DFT results

## ZrHfO4 (space group Pc), titanium-for-hafnium substitution next to a lanthanum-for-zirconium substitution, polar orthorhombic phase, Hf and Zr in alternate (001) planes, charge 0, spin 1/2, about C1 symmetry, nucleus: Ti with 7 O at 1.82 to 2.59 Å, part of the defect, 2.59 Å from the atom with the most spin
r2SCAN on HSE06 geometries results
remark: not checked against measurements; a lower, rearranged state exists
CQ(⁴⁷Ti): -24.1 MHz

## rutile TiO2 (space group P42/mnm), Pd on Ti's site, charge +1, spin 1/2, about C1 symmetry, nucleus: Ti with 6 O at 1.89 to 2.04 Å, 4.57 Å from the atom with the most spin
HSE06 results
remark: not checked against measurements; a lower, rearranged state exists
CQ(⁴⁷Ti): -16.6 MHz
electric field gradient asymmetry parameter: 0.13